DFT results

When MoN2Zn [R3m, no. 160] is calculated with r²SCAN, the ρ_calc is 7.63 g/cm3, the decomposition energy (negative if stable) is 26 meV/atom and the cohesion energy is 4.58 eV atom⁻¹. We ran PBEsol on Nb7O11Si2 [P-3m1, no. 164] and found that its ρ_calc is 6.60 g/cm3 and its density of states at the Fermi level is 0.20 per eV per atom. When lanarkite-type O5Pb2Se is calculated with r²SCAN, the ρ_calc is 7.15 g/cm3, the decomposition energy (negative if stable) is -15 meV/atom and the cohesion energy is 3.89 eV atom⁻¹. We ran r2SCAN+rVV10 on Ca(OH)2·H2O [P21/m, no. 11] and found that its ρ_calc is 2.05 g/cm3, its decomposition energy (negative if stable) is 1 meV/atom and its cohesion energy is 4.19 eV atom⁻¹. We ran r²SCAN on Pt2SnY [P63/mmc, no. 194] and found that its ρ_calc is 12.31 g/cm3, its decomposition energy (negative if stable) is -44 meV/atom, its cohesion energy is 5.77 eV atom⁻¹ and its density of states at the Fermi level is 0.44 per eV per atom. When GaV7 [Im-3m, no. 229] is calculated with PBE, the ρ_calc is 6.53 g/cm3, the decomposition energy (negative if stable) is 34 meV/atom, the cohesion energy is 5.11 eV atom⁻¹ and the density of states at the Fermi level is 1.29 per eV per atom. When orthorhombic PdSi is calculated with PBE, the ρ_calc is 7.42 g/cm3, the decomposition energy (negative if stable) is -22 meV/atom, the cohesion energy is 4.67 eV atom⁻¹ and the density of states at the Fermi level is 0.27 per eV per atom. Measurements on PdSi (Pnma) find a density of 7.69 g/cm³. When Fr2PdBr4 [P42/mnm] is calculated with r2SCAN+rVV10, the ρ_calc is 4.93 g/cm3 and the decomposition energy (negative if stable) is 26 meV/atom. We ran r2SCAN+U on B2FeO6Y [R32, no. 155] and found that its ρ_calc is 4.19 g/cm3 and its decomposition energy (negative if stable) is 26 meV/atom. We ran r2SCAN+rVV10 on β-CN2Sr and found that its ρ_calc is 3.12 g/cm3, its decomposition energy (negative if stable) is -391 meV/atom and its cohesion energy is 5.82 eV atom⁻¹. When Cr2MgMoO6 [R3, no. 146] is calculated with r2SCAN+rVV10, the ρ_calc is 5.27 g/cm3, the decomposition energy (negative if stable) is 107 meV/atom and the cohesion energy is 5.66 eV atom⁻¹. We ran r2SCAN+rVV10 on Bi2BrTe [R-3m, no. 166] and found that its ρ_calc is 7.25 g/cm3, its decomposition energy (negative if stable) is 22 meV/atom, its cohesion energy is 2.66 eV atom⁻¹ and its density of states at the Fermi level is 0.03 per eV per atom. We ran PBE on Cs2Mg3SnSb4 [P42/mcm] and found that its ρ_calc is 4.31 g/cm3, its decomposition energy (negative if stable) is -31 meV/atom and its cohesion energy is 2.44 eV atom⁻¹. We ran r2SCAN+rVV10 on As2Ba2Ca2Te [R-3m, no. 166] and found that its ρ_calc is 4.22 g/cm3, its decomposition energy (negative if stable) is 2 meV/atom and its cohesion energy is 4.11 eV atom⁻¹. When Al3Ge3La [P63/mmc, no. 194] is calculated with r²SCAN, the ρ_calc is 4.50 g/cm3, the decomposition energy (negative if stable) is 41 meV/atom, the cohesion energy is 4.12 eV atom⁻¹ and the density of states at the Fermi level is 0.09 per eV per atom. We ran r2SCAN+rVV10 on BeI12Zr6 [R-3, no. 148] and found that its ρ_calc is 5.55 g/cm3, its decomposition energy (negative if stable) is -46 meV/atom and its cohesion energy is 4.06 eV atom⁻¹.